Computed values

Crystal & Space group & Case & Functional & Remark & Result \\
\hline
InSbSeTe2 & - & sheet & BLYP & doubtful & CBM depth below vacuum 4.96 eV \\
Sn & P63/mmc & (0001) surface, 3.8 Å film, hydrogen-capped & rVV10 & - & CBM depth below vacuum 4.67 eV \\
HfZr2CN2 & P3m1 & Sn substituting for Zr (next to 6 N), 1 in 8 & PET-OMat-S (machine-learned potential) & - & substitution energy 5.96 eV \\
FeOCl-type titanium nitride iodide & - & chlorine at the iodine position, 1/8 substitution & MACE-MPA-0+D3(BJ) (machine-learned potential) & - & substitution energy -0.89 eV \\
TiZrNbN$_{3}$ & Fmm2, orthorhombic & - & PET-MAD-S 1.6 (machine-learned potential) & - & mean atomic volume 10.9 Å^3/atom \\
Ga$_{2}$Al$_{3}$P$_{2}$As$_{3}$ & Imm2, orthorhombic & - & PET-OMat-S+D3(BJ) (machine-learned potential) & without LO-TO splitting & maximum zone-center phonon frequency (no LO-TO splitting) 436 cm-1 \\
InGa2AlO6 & R3 & - & PBE & doubtful & hole conductivity effective mass (directional harmonic mean) 1.671 mₑ \\
WGeSi & Ibam, orthorhombic & (100) face, film 4.0 angstroms in thickness & LDA & - & average DOS within approximately ±0.2 eV of the Fermi level 0.712 states/eV per atom \\
ordered Hf$_{0.25}$Zr$_{0.75}$O$_{2}$ & P1, triclinic & - & revPBE & - & m$_{e}$* 1.61 mₑ \\
Ge$_{5}$C$_{3}$ & Cm, monoclinic & (010) face, film 5.0 angstroms in thickness & PBEsol & - & mean nearest-neighbour (NN) spacing 1.882 Å; slab thickness d between the centres of the outermost atoms 4.685 Å; smallest interatomic separation 1.325 Å \\
HfVS$_{4}$ & P2/m, monoclinic & two-dimensional structure, 1L & PBE+D3(BJ) & - & net magnetization 0.17 μ_B/atom \\
Pt$_{6}$GaBi & P4/mmm, tetragonal & mercury at the gallium position, 1/4 substitution & revTPSS & doubtful: it includes the strain energy of another functional's geometry & substitution energy 1.60 eV \\
D019 WCo3 & P63/mmc & (0001) surface, 6.1 Å film & PBE & - & mean nearest-neighbour (NN) spacing 2.480 Å; slab thickness d between the centres of the outermost atoms 4.049 Å; smallest interatomic separation 2.462 Å \\
silver tin diselenide & R-3m, rhombohedral & neutral boron interstitial defect, 28 atoms/cell & PBE & - & largest displacement magnitude among host-lattice atoms 0.926 Å \\
KAg$_{2}$AsO$_{4}$ & I-42m, tetragonal & (100) face, film 5.9 angstroms in thickness & r2SCAN+D4 & - & calculated smallest valence-to-conduction band gap at the same k-point 1.319 eV \\
PtIrPd2Ge2Si2 & Pm & - & PBEsol & - & average DOS within approximately ±0.4 eV of the Fermi level 0.250 states/eV per atom; formation energy referenced to the Pm phases of PtPd$_{3}$Ge$_{2}$Si$_{2}$ and PtIr$_{3}$Ge$_{2}$Si$_{2}$ -11.36 meV/atom \\
Hg$_{2}$AsI & R3m, rhombohedral & - & PET-MAD-S 1.6 (machine-learned potential) & - & enthalpy of formation -0.16 eV atom⁻¹ \\
Li2MnO2F & Cc & (010) surface, 8.7 Å film & MS2 & - & CBM depth below vacuum 3.59 eV \\
Ba$_{2}$ZnO$_{3}$ & C2/c, monoclinic & (001) face, film 18.7 angstroms in thickness & MACE-MPA-0 (machine-learned potential) & - & E$_{surf}$ 0.71 J m-2 \\
Na$_{4}$SrCaV$_{8}$O$_{24}$ & P422, tetragonal & - & PBE & doubtful: the cell isn't fully relaxed & formation energy referenced to the P4/nbm phases of Na$_{2}$SrV$_{4}$O$_{12}$ and Na$_{2}$CaV$_{4}$O$_{12}$ 0.678 meV/atom \\
SnGeSi$_{4}$O$_{12}$ & C2, monoclinic & - & PBE & - & m$_{e}$* 0.66 mₑ \\
Mg$_{2}$InB$_{6}$ & Cmmm, orthorhombic & - & LDA & - & average DOS within approximately ±0.4 eV of the Fermi level 0.188 states/eV per atom \\
Cd$_{3}$Zn$_{2}$S$_{3}$Se$_{2}$ & R3m, rhombohedral & (11-20) face, film 6.1 angstroms in thickness & SCAN & - & ionisation energy 6.04 eV \\
Ti$_{5}$Te$_{4}$ & I4/m, tetragonal & neutral tellurium antisite on the titanium site (12-fold site), supercell size: 27 atoms, chemical potential limit: Te-rich & PBE & - & E$_{f}$ 0.22 eV \\